DFT results

## NbMo4Cr (P4/mmm, tetragonal), (1 1 0) surface plane, 8.8 Å film
r²SCAN+rVV10 results
vacuum work function: 4.70 eV

## CaLa2Pt2 (P4/mbm, tetragonal), (1 0 0) surface plane, 11.9 Å film
TASK results
remark: doubtful: the run may have ended in a false, metastable or unconverged electronic or spin state
vacuum work function: 2.36 eV

## Nb6WMo5 (Immm, orthorhombic), (0 0 1) surface plane, 6.8 Å film
r2SCAN results
vacuum work function: 4.59 eV

## TiPdSi (Pnma, orthorhombic), (0 1 0) surface plane, 3.7 Å film
PBEsol results
vacuum work function: 4.51 eV

## HfPdGa2 (Pnma, orthorhombic), (1 0 0) surface plane, 6.5 Å film
PBEsol results
remark: doubtful
vacuum work function: 4.41 eV

## ZrNbMn2 (Fm-3m), (110) surface, 8.7 Å film
MS-PBEl results
vacuum work function: 3.84 eV

## Sc3Pt2Sn3 (P-62m, hexagonal), (10-10) surface plane, 19.3 Å film
r²SCAN+SOC results
vacuum work function: 3.89 eV

## NbPt2 (Immm, orthorhombic), (1 1 0) surface plane, 9.1 Å film
PBEsol results
vacuum work function: 4.93 eV